Computed values

formula & symmetry & theory & result \\
\hline
AgAl3 & #13 & r2SCAN & density of states at the Fermi level 0.34 per eV per atom \\
Rh2SbAs & P21/m & r2SCAN & shortest Rh–As bond length 2.43 Å; shortest Rh–Sb bond length 2.60 Å \\
PbHgO & #129 & r2SCAN+rVV10 & interband transition threshold 1.91 eV; αs (opaque sample) 66 %; visible light transmittance of a 10 nm film 46 %; energy width ΔE of the hyperbolic window 0.00 eV; mean imaginary dielectric constant ε₂ due to interband transitions at wavelengths of 800 to 2500 nm 0.01 \\
YPtSn2 & Cmcm & r2SCAN & principal component of the electric field gradient at the yttrium site 4.67 ×10²¹ V/m²; ηQ(Y) 0.23 \\